| Crystal | Case | Method | Remark | 0 K thermochemical limit for the reaction [eV] |
|---|---|---|---|---|
| gas-phase dissociative electron attachment e⁻ + AlMe2(OSiMe3) → AlMe2 + OSiMe3⁻ | - | PBE0-D3(BJ)//ωB97X-D3(BJ) | not checked against measurements | 2.86 |
| loss of I⁻ from AlOI on gas-phase electron attachment to leave neutral AlO | - | B2GP-PLYP-D3(BJ)//ωB97X-D3(BJ) | not checked against measurements | 0.25 |
| gas-phase electron-impact dissociative ionization TiOF$_{2}$ + e⁻ → O⁺ + TiF$_{2}$ + 2e⁻ | - | CCSD(T)//ωB97X-D3(BJ) | not checked against measurements; a large triples correction | 20.51 |
| gas-phase SH⁺ formation via e⁻ + SeH(SH) → SeH + SH⁺ + 2e⁻ | - | r²SCAN-D4//ωB97X-D3(BJ) | not checked against measurements | 12.71 |
| dissociative electron capture by gaseous InCl$_{2}$(NH$_{3}$) to form atomic chlorine and InCl(NH$_{3}$)⁻ (a loose cluster of fragments) | - | ωB97M-V//ωB97X-D3(BJ) | not checked against measurements | 2.15 |
| gas-phase dissociative ionization e⁻ + MoMeF → MoF + CH3⁺ + 2 e⁻ | - | r²SCAN-D4//ωB97X-D3(BJ) | not checked against measurements | 12.46 |
| HO$_{2}$⁻ + H dissociation channel of electron attachment to an isolated H$_{2}$O$_{2}$ molecule | parent molecule: hydrogen peroxide | B2GP-PLYP-D3(BJ)//ωB97X-D3(BJ) | not checked against measurements | 2.58 |
| Al⁺ + AsH$_{3}$ + 2e⁻ product channel in the electron ionization of gas-phase Al(AsH$_{3}$) | - | ωB97M-V//ωB97X-D3(BJ) | not checked against measurements | 5.81 |
| gas-phase dissociative electron attachment e⁻ + SbMe2(NHMe) → SbMe(NHMe)⁻ + CH3 | - | B2GP-PLYP-D3(BJ)//ωB97X-D3(BJ) | not checked against measurements | 1.56 |
| gas-phase ion-pair formation e⁻ + ZnH(SMe) → ZnH⁺ + SMe⁻ + e⁻ | - | r²SCAN-D4//ωB97X-D3(BJ) | not checked against measurements | 9.67 |
| SnH$_{2}$I⁻ + I dissociation channel of electron attachment to an isolated SnH$_{2}$I$_{2}$ molecule | - | ωB97M-V//ωB97X-D3(BJ) | not checked against measurements | -0.11 |
| gas-phase ion-pair formation e⁻ + Cu(NEtMe) → Cu⁻ + NEtMe⁺ (rearranged) + e⁻ | - | PBE0-D3(BJ)//ωB97X-D3(BJ) | not checked against measurements | 5.92 |
| gas-phase ion-pair formation e⁻ + GaHMe2 → GaHMe⁺ + CH3⁻ + e⁻ | - | CCSD(T)//ωB97X-D3(BJ) | not checked against measurements | 9.64 |
| gas-phase electron-impact dissociative ionization e + NH$_{2}$OH → NH$_{2}$⁺ + OH + 2e | parent molecule: hydroxylamine | ωB97M-V//ωB97X-D3(BJ) | - | 13.79 |
| gas-phase ion-pair formation e⁻ + MoCp2F → MoCp2⁺ + F⁻ + e⁻ | - | ωB97M-V//ωB97X-D3(BJ) | not checked against measurements | 7.01 |
| the gas-phase dissociative ionization e⁻ + Sb(OH)2 → Sb(OH)⁺ + OH + 2 e⁻ | - | PBE0-D3(BJ)//ωB97X-D3(BJ) | not checked against measurements | 11.33 |